LDA predicts that B4N3P [Pmm2] has a calculated band-gap energy of 0.2 eV.